Compound  Symmetry  Theory  Result
SrMgGe2O6  C2/c  DFT-r2SCAN  shear modulus μ 58.4 GPa; modulus of elasticity 148 GPa; Poisson ratio 0.27; density ρ 4.68 g/cm^3; hydrostatic bulk modulus 106 GPa; universal elastic anisotropy (A_U) 0.09
Ba4CaMg3  Pmmm  DFT-r2SCAN  intensity reflection coefficient at 450 nm 46 %; intensity reflection coefficient at 550 nm 48 %; intensity reflection coefficient at 633 nm 51 %; intensity reflection coefficient at 650 nm 55 %
Ag2CrGdO4  P-3m1  r2SCAN+U  E_above_hull 177 meV per atom; density ρ 6.95 g/cm^3
Br6TeTl2  P4/mnc  r2SCAN+rVV10 shifted to the HSE06 gap  direct-transition absorption onset at α = 1 × 10⁴ cm⁻¹ 2.84 eV; computed absorption onset relative to the band gap 0.21 eV; direct-transition absorption onset at α = 10 × 10⁴ cm⁻¹ 2.94 eV; α_direct at λ = 589 nm 0.00 per μm; theoretical maximum power conversion efficiency of a 0.5 μm thick solar cell from direct absorption 6.0 %
Ag2CuF6Mg  P2_1/c  r2SCAN+U  mean Bader charge on silver atoms 0.80 e; mean Bader charge on copper atoms 1.47 e; mean Bader charge on magnesium atoms 1.79 e; mean Bader charge on fluorine atoms -0.81 e
Hf2RuIr  Cmcm  DFT-r2SCAN  worst-axis ρ_0λ 26.1 ×10⁻¹⁶ Ω m²
Bi2Hf3Te2  C2/m  r2SCAN+rVV10  density of electronic states at ε_F 0.62 per eV per atom
PbSeO4  P21/c  DFT-r2SCAN  Pb 6s electron count per atom (filled states) 1.9; occupied Pb 6s band centre relative to the VBM -4.59 eV; Pb 6p electron count per atom (filled states) 0.8; occupied Pb 6p band centre relative to the VBM -3.33 eV; Se 4p electron count per atom (filled states) 1.4; occupied Se 4p band centre relative to the VBM -5.35 eV
BaH8Na2Ni  P-3m1  DFT-r2SCAN  energy spacing of the two uppermost valence bands 2.24 eV
As2SeSiY4  I-4m2  DFT-r2SCAN  ε_2 at 3 eV excluding the intraband (Drude) term 9.3; ε_2 at 5 eV excluding the intraband (Drude) term 8.8
CeNbO5Rb  C2/c  DFT-r2SCAN  average volume per atom 18 Å^3/atom
Cu2InLa2Rh5  P4/mbm  DFT-r2SCAN  real relative permittivity (n² − k²) at 633 nm -3.1; imaginary part of the dielectric function at 633 nm 19
HfO3Sn  R-3  r2SCAN+rVV10  band gap pressure coefficient -166 meV/GPa; computed volume deformation potential of the band gap a_V 3.90 eV; computed derivative of the smallest direct gap with respect to ln V 4.53 eV; hydrostatic bulk modulus 23.6 GPa
Sc2Zn3In3  Pmmm  DFT-r2SCAN  ε_2 at 3 eV excluding the intraband (Drude) term 13; ε_2 at 5 eV excluding the intraband (Drude) term 9.6
Cu2MgSnTe4  Pmn2_1  DFT-HSE06  computed smallest direct gap 1.03 eV; computed E_gap with SO coupling 0.77 eV; computed direct band gap with SOC 0.80 eV
Br6GaRb2Tl3  C2/m  r2SCAN+rVV10  E_above_hull 74 meV per atom; atomisation energy per atom 2.91 eV atom⁻¹; density ρ 5.08 g/cm^3; spin-orbit-corrected formation energy per atom -1.143 eV atom⁻¹
Cl9TaTe  P-1  r2SCAN+rVV10  average volume per atom 27 Å^3/atom
Ag4EuIn8  I4/mmm  DFT-r2SCAN  volume-specific absorption cross-section σ_abs/V of a small sphere in H₂O (400–700 nm) 9.3 μm²/μm³; volume-specific absorption cross-section σ_abs/V of a small sphere in H₂O (700–1350 nm) 2.2 μm²/μm³
CaCrF6  R-3  r2SCAN+U  mean Ca Bader volume 12.1 Å3; mean Cr Bader volume 6.3 Å3; mean F Bader volume 15.8 Å3
Au2BiSr2  P4/mbm  r2SCAN+rVV10  Sr 4d contribution to N(E_F) in states per eV per Sr atom 0.36; Au 5d contribution to N(E_F) in states per eV per Au atom 0.044; Bi 6s contribution to N(E_F) in states per eV per Bi atom 0.029; Bi 6p contribution to N(E_F) in states per eV per Bi atom 0.70
Ir2SrZn3  Cmcm  DFT-r2SCAN  Sr 4d contribution to N(E_F) in states per eV per Sr atom 0.43; Ir 5d contribution to N(E_F) in states per eV per Ir atom 0.85; Zn 3d contribution to N(E_F) in states per eV per Zn atom 0.024
Ni4RuTi5  P4/mmm  DFT-r2SCAN  ε_2 at 3 eV excluding the intraband (Drude) term 25; ε_2 at 5 eV excluding the intraband (Drude) term 11
Bi3Sr  C2/m  r2SCAN+rVV10  density of states at the Fermi level with spin-orbit coupling 0.24 per eV per atom
InNb3  P4/mmm  DFT-r2SCAN  worst-axis ρ_0λ 23.2 ×10⁻¹⁶ Ω m²